Q: What does DFT-HSE06 give for Cu₃VTe₂Se₂ (Cmm2, orthorhombic)?
A: The calculated minimum direct energy gap is 1.54 eV and the calculated band gap with SOC is 1.14 eV.

Q: What does r2SCAN+rVV10 give for K₂Nd₁₈Te₂₁ (C2/m, monoclinic)?
A: The equilibrium crystal shape (ECS) elongation is 1, the equilibrium crystal shape (ECS) flatness is 2.01, the Wulff area fraction of the main facet family is 41 %, the average surface energy γ_avg of the Wulff particle is 0.45 J/m^2, the ΔE_f (5 nm particle) is -1.534 eV per atom and the sphericity of the equilibrium crystal shape is 0.78.

Task: estimate the DFT-r2SCAN result for Y₃Pt (Pnma, orthorhombic).
Answer: E_form -0.76 eV per atom

Q: What does DFT-r2SCAN give for KCuU₂V₂O₁₂ (Pc, monoclinic)?
A: The mean atomic volume is 16.2 A^3/atom.

Task: estimate the DFT-r2SCAN result for TaV₄W₁₇PbAs (I4mm, tetragonal).
Answer: calculated band gap 0.00 eV

Task: estimate the DFT-r2SCAN result for the (210) surface of Sc3AsS3 (P41).
Answer: surface energy σ 0.67 J/m^2

Q: What does DFT-r2SCAN give for Y₂BeAlBO₇ (P2₁, monoclinic)?
A: The high-frequency dielectric constant ε_∞ (r2SCAN) is 3.38.

Task: estimate the DFT-r2SCAN result for VW₅Ir₂Pt₄ (I4̄m2, tetragonal).
Answer: density 19.83 g/cm3, E_coh per atom 7.07 eV per atom and electronic DOS g(E_F) 0.551 per eV per atom